the MoF4(NH2)⁺ + F + 2e⁻ channel in electron ionization of gaseous MoF5(NH2) was studied in CCSD(T)//ωB97X-D3(BJ) (remark: not checked against measurements; some of this molecule's thresholds have a large triples correction), where its thermodynamic energy threshold E_thr at 0 K equals 12.68 eV.
Within RPBE//rev-vdW-DF2, the reaction Al(C2H5)3* → Al(C2H5)2* + C2H5* on Al-terminated θ-CuAl2(001) precovered with 1.1 dmap per nm² (1.83 nm² cell, dmap: 1-dimethylamino-2-propoxide) (remark: it may split as it lands; the saddle has no imaginary mode on a rigid slab; the saddle is mainly another motion than the bond's breaking) is found to have an activation energy from the adsorbed reactant of 0.41 eV.
Within B3LYP-D4/C-PCM, the second intermediate in the aqueous cleavage of the Si-O bond of Si(OH)3-OSi(OH)3 (a cluster model of SiO2) by H3PO4 (3 further explicit waters, etchant at 1 mol/L, associative path; at this point: adduct) is found to have a d(Si–O) for the bond to the leaving group of 1.911 Å.
Within r2SCAN, polar orthorhombic (Pca21) ZrO2 with Ta on 12.5% of the cation sites and N on 6.25% of the anion sites (stress-free, one quasi-random Zr28Ta4O60N4 cell, lowest unconstrained path found for polarization reversal in 32 formula units) (remark: not checked against measurements) is found to have a polarization reversal barrier of 38.7 meV per formula unit.